First-principles data

| compound | symmetry | system | functional | E_form [eV] |
|---|---|---|---|---|
| TaNbN | P31m | neutral O interstitial, 27-atom cell, from the pure elements | DFT-r2SCAN | -1.62 |
| cubic ordered CuCl0.5Br0.5 | P2_13, cubic | neutral bromine-on-chlorine antisite defect (Br_Cl), 32-atom cell, from the pure elements | AM05 | 0.22 |
| trigonal Mg4GeSiO8 | P3m1, trigonal | neutral magnesium vacancy defect (Vac_Mg) (site 1 of 2), 28-atom cell, from the pure elements | MACE-MPA-0 (machine-learned potential) | 7.36 |
| cubic CuNiSi | F-43m, cubic | neutral silicon vacancy defect (Vac_Si), 24-atom cell, from the pure elements | DFT-PBEsol | 3.21 |